DFT results

Formula; Symmetry; System; Functional; Remark; Result
Cd5ZnSSe5; P3m1, no. 156; -; r²SCAN; -; atomic volume 27 Å³/atom
GdCuF6; R-3m, no. 166; -; PBEsol+DMFT; -; "largest paramagnetic-state d-shell local moment at long times 1.783 μB; maximum instantaneous local moment of a d shell 1.833 μB"
BaLa2N2; I4/mmm, no. 139; lattice fixed to that of BaY2N2; GGA-PBEsol; -; calculated band gap 0.0 eV
HfMoN2; P-6m2, no. 187; at a pressure of 12 GPa; r²SCAN; -; atomic volume 11 Å³/atom
Sn3Si2GeN8; Cm, no. 8; at a pressure of 10 GPa; r²SCAN+D3(BJ); -; average electron effective mass 0.32 m₀
Ti2Nb2WRu3; P4/mmm; -; DFT-LDA; -; density of states within about 0.4 eV of the Fermi energy 0.877 states/eV per atom
Mn2Ag5Ga; Pbam, no. 55; -; PET-OMat-S (machine-learned potential); not the ground state; atomic volume 17 Å³/atom
Hf2SnSe6; P-31m; -; r²SCAN+D3(BJ); -; formation energy -1.1 eV/atom
C8H7AsO2; P21, no. 4; -; rVV10; -; "Hill-averaged shear modulus GH 1.80 GPa; E_Hill 5.11 GPa; Poisson's ratio from the Hill-averaged bulk and shear moduli 0.419"
PdSi3P4; I-42m; -; SevenNet-l3i5 (machine-learned potential); -; "Hill-averaged shear modulus GH 16.28 GPa; E_Hill 45.93 GPa; C11 96.10 GPa; C12 81.05 GPa; C13 77.57 GPa; C33 107.5 GPa"
Bi3InS6; R3m, no. 160; at a pressure of 1.5 GPa; r²SCAN+D3(BJ); -; calculated minimum direct band gap 1.046 eV
TiAlN2; Pmmn; -; r²SCAN; -; "density of states within about 0.4 eV of the Fermi energy 0.320 states/eV per atom; energy relative to the P3m1 ordering -126.0 meV atom⁻¹"
Mg2Be2Zn3S7; Cm, no. 8; -; MACE-MPA-0 (machine-learned potential); -; atomic volume 19 Å³/atom
V6CrGe; Pm-3, no. 200; uniaxially strained by +2.4% along [001], zero transverse strain; r²SCAN; -; "mean nearest-neighbour distance 2.381 Å; minimum first-shell coordination distance d_min of V 2.273 Å; first-shell V bond distance (max.) 2.932 Å"
Ti4RuCo4Ni; P4/mmm, no. 123; +1.5% (001) biaxial strain; r²SCAN; -; "unit-cell edge length a 3.060 Å; lattice parameter c 13.79 Å; ρ_calc 7.550 g/cc; mean nearest-neighbour distance 2.518 Å; minimum first-shell coordination distance d_min of Ru 2.655 Å; first-shell Ru bond distance (max.) 3.060 Å"
Co5Cu7; Cmmm, no. 65; -; r²SCAN; without LO-TO splitting; highest Γ-point phonon frequency 275 cm⁻¹